Computed values

* RbBiS2 [R-3m, No. 166]: PBEsol Hill shear modulus 23.64 GPa, Hill-averaged Young's modulus 59.61 GPa, C11 76.27 GPa, C12 21.47 GPa, C13 27.45 GPa
* Al2AsP [P-4m2, No. 115]: LDA Hill shear modulus 44.27 GPa, Hill-averaged Young's modulus 112.7 GPa, maximum zone-centre phonon frequency ω_max of the modelled cell 420.3 cm⁻¹, isotropic Poisson ratio (VRH) 0.273, isotropic aggregate VP 6.722 km/s, transverse sound velocity vt of the polycrystalline aggregate 3.758 km/s
* wurtzite gallium(III) nitride [P63mc, No. 186]: PET-OMAD-S (machine-learned potential) Hill shear modulus 102.5 GPa, Hill-averaged Young's modulus 258.9 GPa, C11 333.5 GPa, C12 130.2 GPa, C13 86.30 GPa, C33 366.8 GPa; vs measured: shear modulus 120 GPa (isotropic average), Young's modulus 294 GPa, C11 374 GPa (wurtzite), C12 145 GPa (wurtzite, single crystal, bulk), C13 106 GPa (wurtzite, single crystal, bulk), C33 381 GPa (wurtzite, single crystal, GaN substrate)
* Cs2PdC2 [P-3m1, No. 164]: PET-OMAD-S (machine-learned potential) Hill shear modulus 11.58 GPa, Hill-averaged Young's modulus 31.00 GPa, maximum zone-centre phonon frequency ω_max of the modelled cell 1821 cm⁻¹, isotropic Poisson ratio (VRH) 0.338
* Si2GeSn [P-4m2, No. 115], (001)-plane biaxial strain: -1%: PBEsol Hill shear modulus 45.96 GPa, Hill-averaged Young's modulus 114.0 GPa, C11 142.9 GPa, C12 25.90 GPa, C13 49.62 GPa, C33 123.5 GPa
* Cd2HgS3 [P3m1, No. 156]: PET-OMAD-S (machine-learned potential) Hill shear modulus 15.70 GPa, Hill-averaged Young's modulus 43.33 GPa, C11 86.82 GPa, C12 49.57 GPa, C13 43.78 GPa, C33 91.24 GPa
* SrGaSnH [P3m1, No. 156]: PBEsol Hill shear modulus 33.79 GPa, Hill-averaged Young's modulus 80.79 GPa, C11 117.1 GPa, C12 29.25 GPa, C13 20.59 GPa
* ScAl2N3 [I-4m2]: PBEsol Hill shear modulus 69.11 GPa, Hill-averaged Young's modulus 183.7 GPa, C11 329.7 GPa, C12 57.41 GPa, C13 149.2 GPa
* Y3LuPt4Sb4 [P-43m, No. 215]: PBEsol Hill shear modulus 53.77 GPa, Hill-averaged Young's modulus 139.1 GPa, maximum zone-centre phonon frequency ω_max of the modelled cell 204.8 cm⁻¹, energy of mixing ΔE_mix (reference states: YPtSb and LuPtSb, both in space group F-43m) 0.510 meV atom⁻¹, isotropic Poisson ratio (VRH) 0.293, isotropic aggregate VP 4.228 km/s
* GeSSe [P3m1, No. 156], -1.5% uniaxial strain parallel to [0001]: PBE+D3(BJ) Hill shear modulus 22.52 GPa, Hill-averaged Young's modulus 57.37 GPa, C11 125.8 GPa, C12 42.23 GPa, C13 22.37 GPa, C33 35.50 GPa
* K4Cl3F [Pm-3m, No. 221]: PBE Hill shear modulus 10.13 GPa, Hill-averaged Young's modulus 25.53 GPa, maximum zone-centre phonon frequency ω_max of the modelled cell 165.5 cm⁻¹, isotropic Poisson ratio (VRH) 0.261, isotropic aggregate VP 4.013 km/s, transverse sound velocity vt of the polycrystalline aggregate 2.283 km/s
* rock-salt BaTe [Fm-3m]: LDA Hill shear modulus 19.18 GPa, Hill-averaged Young's modulus 48.76 GPa, C11 88.26 GPa, C12 9.17 GPa, C44 11.27 GPa, maximum zone-centre phonon frequency ω_max of the modelled cell 109.3 cm⁻¹
* rock-salt NaCl [Fm-3m]: PBE Hill shear modulus 14.35 GPa, Hill-averaged Young's modulus 35.88 GPa, C11 47.79 GPa, C12 11.93 GPa, C44 12.37 GPa, isotropic Poisson ratio (VRH) 0.250; vs measured: shear modulus 15.3 GPa (halite), Young's modulus 40 GPa (rock salt), C11 49.47 GPa (cubic, single crystal, 298 K), C12 12.8 GPa (cubic, single crystal, 298 K, adiabatic), C44 12.87 GPa (cubic, single crystal, 298 K), Poisson's ratio 0.252 (rock salt, 295 K, Hill average of measured single-crystal constants, ultrasonic pulse)
* FeSi-type ruthenium monosilicide: PBEsol Hill shear modulus 111.4 GPa, Hill-averaged Young's modulus 287.9 GPa, C11 332.1 GPa, C12 180.8 GPa, C44 144.2 GPa
* alpha-lithium aluminum oxide [R-3m, No. 166], applied [0001]–[1-100] shear of +2.25%: PBEsol Hill shear modulus 107.1 GPa, Hill-averaged Young's modulus 258.6 GPa, E(ε) − E(0) 0.837 meV atom⁻¹, shear stress σs 1.487 GPa, isotropic Poisson ratio (VRH) 0.208
* zinc-blende GaSb [F-43m]: PBEsol Hill shear modulus 30.54 GPa, Hill-averaged Young's modulus 76.49 GPa, C11 80.19 GPa, C12 37.06 GPa, C44 38.57 GPa, isotropic Poisson ratio (VRH) 0.252; vs measured: shear modulus 34 GPa (polycrystal, 298 K), Young's modulus 76 GPa (sphalerite), C11 88.5 GPa (single crystal, 298 K, adiabatic), C12 41.2 GPa (302 K, ultrasonic pulse-echo), C44 43.3 GPa (zincblende, single crystal), Poisson's ratio 0.31 (zincblende)
* ZrSiC2 [R3m]: PET-MAD-S 1.6+D3(BJ) (machine-learned potential) Hill shear modulus 59.98 GPa, Hill-averaged Young's modulus 159.9 GPa, C11 277.6 GPa, C12 76.07 GPa, C13 97.34 GPa, C33 348.1 GPa
* Mg4Ag3PdSb4 [P-43m, No. 215]: PET-OMAD-S (machine-learned potential) Hill shear modulus 20.68 GPa, Hill-averaged Young's modulus 56.20 GPa, maximum zone-centre phonon frequency ω_max of the modelled cell 212.3 cm⁻¹, energy of mixing ΔE_mix (reference states: MgPdSb and MgAgSb, both in space group F-43m) -4.768 meV atom⁻¹, isotropic Poisson ratio (VRH) 0.359, isotropic aggregate VP 3.840 km/s
* Ca3BN3 [P4/mmm, No. 123], (001)-plane biaxial strain: -2.4%: PBEsol Hill shear modulus 32.73 GPa, Hill-averaged Young's modulus 88.61 GPa, C11 206.5 GPa, C12 61.58 GPa, C13 57.98 GPa
* Ca3NSb [Pm-3m], -1.6% uniaxial strain along [001]: PBEsol Hill shear modulus 54.79 GPa, Hill-averaged Young's modulus 128.5 GPa, E(ε) − E(0) 2.368 meV atom⁻¹, σ_uniaxial (tensile > 0) -2.167 GPa, isotropic Poisson ratio (VRH) 0.172
* AlPS4 (aluminum thiophosphate) [I-4, No. 82]: PET-OMat-S (machine-learned potential) Hill shear modulus 13.36 GPa, Hill-averaged Young's modulus 32.98 GPa, C11 38.97 GPa, C12 0.64 GPa, C13 19.94 GPa, C33 34.54 GPa
* La4O4SeS [C2/m, No. 12]: PBEsol Hill shear modulus 52.03 GPa, Hill-averaged Young's modulus 133.8 GPa, maximum zone-centre phonon frequency ω_max of the modelled cell 454.5 cm⁻¹, energy of mixing ΔE_mix (reference states: La2O2S and La2O2Se, both in space group P-3m1) 4.677 meV atom⁻¹, isotropic Poisson ratio (VRH) 0.286, isotropic aggregate VP 5.304 km/s
* Be3ZnTe4 [P-43m, No. 215]: PET-OMAD-S (machine-learned potential) Hill shear modulus 35.73 GPa, Hill-averaged Young's modulus 88.22 GPa, maximum zone-centre phonon frequency ω_max of the modelled cell 505.3 cm⁻¹, energy of mixing ΔE_mix (reference states: ZnTe and BeTe, both in space group F-43m) 14.50 meV atom⁻¹, isotropic Poisson ratio (VRH) 0.235, isotropic aggregate VP 4.404 km/s
* lime (CaO): PBE Hill shear modulus 75.20 GPa, Hill-averaged Young's modulus 182.4 GPa, C11 204.0 GPa, C12 56.63 GPa, C44 76.22 GPa; vs measured: shear modulus 76.1 GPa (lime, ultrasonic), Young's modulus 181 GPa (polycrystal, 273 K), C11 224 GPa (cubic), C12 57.67 GPa (B1), C44 80.03 GPa (single crystal, 300 K, resonant ultrasound spectroscopy)
* TiAgRu2 [I-4m2, No. 119]: PET-OMat-S (machine-learned potential) Hill shear modulus 62.29 GPa, Hill-averaged Young's modulus 169.0 GPa, C11 231.0 GPa, C12 196.7 GPa, C13 160.0 GPa, C33 272.1 GPa
* Ca3Bi2 [P-3m1]: PET-OMAD-S (machine-learned potential) Hill shear modulus 13.29 GPa, Hill-averaged Young's modulus 34.99 GPa, C11 54.68 GPa, C12 28.43 GPa, C13 26.42 GPa, C33 30.97 GPa
* NaLi2Y3S6 [C2/m]: PET-OMAD-S (machine-learned potential) Hill shear modulus 29.00 GPa, Hill-averaged Young's modulus 71.70 GPa, maximum zone-centre phonon frequency ω_max of the modelled cell 286.3 cm⁻¹, energy of mixing ΔE_mix (reference states: NaYS2 and LiYS2, both in space group R-3m) 10.07 meV atom⁻¹, isotropic Poisson ratio (VRH) 0.236, isotropic aggregate VP 5.008 km/s
* rock-salt potassium fluoride: PET-OMAD-S (machine-learned potential) Hill shear modulus 17.92 GPa, Hill-averaged Young's modulus 45.14 GPa, C11 66.09 GPa, C12 13.95 GPa, C44 13.88 GPa, isotropic Poisson ratio (VRH) 0.260; vs measured: shear modulus 16.7 GPa (rock salt, 295 K, Hill average of single-crystal constants, ultrasonic pulse), Young's modulus 41 GPa, C11 65.6 GPa (single crystal, 300 K), C12 15 GPa (rocksalt), C44 12.5 GPa (single crystal, 300 K), Poisson's ratio 0.275 (rock salt, 295 K, Hill average of single-crystal constants, ultrasonic pulse)
* NiCuAl [I4mm, No. 107]: PET-OMat-S (machine-learned potential) Hill shear modulus 39.75 GPa, Hill-averaged Young's modulus 109.5 GPa, C11 159.6 GPa, C12 154.5 GPa, C13 132.3 GPa, C33 182.6 GPa
* Cd4TeS3 [Cm, No. 8]: PET-OMAD-S (machine-learned potential) Hill shear modulus 15.50 GPa, Hill-averaged Young's modulus 42.36 GPa, maximum zone-centre phonon frequency ω_max of the modelled cell 277.7 cm⁻¹, energy of mixing ΔE_mix (reference states: CdS and CdTe, both in space group P63mc) 32.94 meV atom⁻¹, isotropic Poisson ratio (VRH) 0.367, isotropic aggregate VP 3.764 km/s
* rock-salt magnesium selenide: PBEsol Hill shear modulus 44.53 GPa, Hill-averaged Young's modulus 108.9 GPa, C11 127.8 GPa, C12 34.31 GPa, C44 43.11 GPa
* Sc2InAlN4 [R-3m, No. 166]: PET-OMAD-S (machine-learned potential) Hill shear modulus 116.0 GPa, Hill-averaged Young's modulus 292.7 GPa, C11 385.0 GPa, C12 125.8 GPa, C13 102.3 GPa, C33 409.4 GPa